Calculated properties

| Crystal | Space group | Case | Method | Remark | Result |
|---|---|---|---|---|---|
| w-aluminum nitride | - | Al antisite on the N site, ground-state structure at each charge state q | HSE06 | it may have changed its form; not checked against measurements | change in formation energy at +2% biaxial strain in the (001) plane (charge 0) -814 meV |
| α-quartz silica | P3_221, trigonal | H–P defect pair (H_i–P_Si), ground-state structure at each charge state q | HSE06 | it may have changed its form; not checked against measurements | change in formation energy at +2% biaxial strain in the (001) plane (charge 0) -17 meV |
| 4H-silicon carbide | P6_3mc, hexagonal | H–O defect pair (H_i–O_C), ground-state structure at each charge state q | HSE06 | the pair may not be bound; it may have changed its form; not checked against measurements | change in formation energy at +2% biaxial strain in the (001) plane (charge +3, Fermi level at the valence band top) 156 meV |
| CuAu-I ordered In0.5Ga0.5As | P-4m2, tetragonal | H–vacancy defect pair (H_i–Va_In), ordered phase of the alloy, minimum-energy defect configuration at each q | HSE06 | it may have changed its form; not checked against measurements | change in formation energy at +2% biaxial strain in the (001) plane (charge 0) 102 meV |
| alpha-alumina | R-3c, rhombohedral | F–F defect pair (F_O–F_O), ground-state structure at each charge state q | HSE06 | it may have changed its form; not checked against measurements | change in formation energy at +2% biaxial strain in the (001) plane (charge -2, Fermi level at the valence band top) -1419 meV |
| monoclinic hafnium oxide | - | F–Ti defect pair (F_i–Ti_Hf), ground-state structure at each charge state q | HSE06 | the pair may not be bound; the supercell may bias an open shell's anisotropy; it may have changed its form; not checked against measurements | change in formation energy at +2% biaxial strain in the (001) plane (charge -3, Fermi level at the valence band top) -271 meV |
| β-Si3N4 | P63/m | Mn on Si's site, in its lowest form at each charge | HSE06 | the supercell may bias an open shell's anisotropy; it may have changed its form; not checked against measurements | change in formation energy at +2% biaxial strain in the (001) plane (charge 0) -183 meV |
| wurtzite GaN | P63mc | N on Ga's site, in its lowest form at each charge | HSE06 | a charge isn't stable at this strain; not checked against measurements | change in formation energy at +2% biaxial strain in the (001) plane (charge +1, Fermi level at the valence band top) 674 meV |